Pd2PtAg2Au2 in #12 by r2SCAN → modulus of elasticity in shear 44.9 GPa, modulus of elasticity 123 GPa, Poisson's ratio 0.37, density 14.8 g/cc, bulk modulus B 159 GPa, universal anisotropy index (5G_V/GR + KV/KR − 6) 1.0
LaY2Ag4Sn4 in Immm by r2SCAN → bare intraband plasma frequency ħω_p 2.85 eV, minimum Drude plasma frequency over polarization directions 2.20 eV, ħω of the lowest plasmon 12.40 eV, solar absorptance of an opaque sample 50 %, VLT (10 nm film) 23 %, energy width ΔE of the hyperbolic window 0.00 eV
Pd8SiAs2 in #12 by r2SCAN → Drude plasma frequency 4.20 eV, Fermi velocity vF (rms) 5.39 ×10⁵ m/s, resistivity–mean free path product (ρλ) 16.0 ×10⁻¹⁶ Ω m², plasma frequency along the direction where it is lowest 3.34 eV, maximum plasma frequency 4.72 eV, resistivity × MFP along the best axis 14.0 ×10⁻¹⁶ Ω m²
Ca2Mg5Zn4 in Immm by r2SCAN → EFG Vzz (Ca) 0.97 ×10²¹ V/m², η of the EFG at Ca 0.94, modulus of the calcium nuclear quadrupole coupling e²Qq/h 0.952 MHz, highest Ca NQR frequency 0.184 MHz, EFG Vzz (Zn) -2.59 ×10²¹ V/m², η of the EFG at Zn 0.82
antifluorite disodium selenide by r²SCAN+rVV10 → per-atom electron population of the occupied Se(4p) states 5.4, barycentre of the filled part of the Se 4p band referenced to the valence band edge Ev -0.65 eV
Be2SnGeAs4 in #82 by r2SCAN → band gap Eg neglecting spin-orbit coupling (r2SCAN) 0.94 eV
CsLiUBr6 in #163 by r²SCAN+U → average Cs Bader charge 0.89 e, average Li Bader charge 0.92 e, average U Bader charge 2.28 e, average Br Bader charge -0.68 e
monoclinic barium bismuth oxide in #12 by r2SCAN → modulus of elasticity in shear 46.2 GPa, modulus of elasticity 123 GPa, Poisson's ratio 0.33, density 7.90 g/cc, bulk modulus B 119 GPa, universal anisotropy index (5G_V/GR + KV/KR − 6) 0.47 [observed: bulk modulus 157 GPa (high-pressure X-ray diffraction); BaBiO3 (orthorhombic): density 7.88 g/cm³]